r2SCAN+U predicts that Cu2Zn2O3 (Amm2) (spin-unpolarized) has a volume of 12.4 Å³ per atom.

HSE06 predicts that Na4CaCd3Zr2O10 (C2/m) has a volume of 12.8 Å³ per atom.

r2SCAN predicts that Ca2MnAl3 (R-3m) has a volume of 21.0 Å³ per atom.

r2SCAN+rVV10 predicts that AgMo(PO4)F2 (P2_1/m) has a volume of 12.9 Å³ per atom.

r2SCAN gives Co2GeO4 (I-42d) a volume of 12.1 Å³ per atom.

r2SCAN gives Sr3AgOsO6 (R-3c) a volume of 14.4 Å³ per atom.

r2SCAN gives LiV2S4 (P-3m1) (spin-unpolarized) a volume of 16.1 Å³ per atom.

r2SCAN predicts that SnGe5Si (P-1) has a volume of 23.9 Å³ per atom.

r2SCAN gives ZnRu2O4 (P4_12_12) a volume of 11.0 Å³ per atom.

r2SCAN+rVV10 predicts that Pb3S (P3) has a volume of 28.8 Å³ per atom.

r2SCAN gives MnFe2B4 (Immm) a volume of 7.9 Å³ per atom.

r2SCAN+D4 predicts that P4S10 (R3) has a volume of 30.2 Å³ per atom.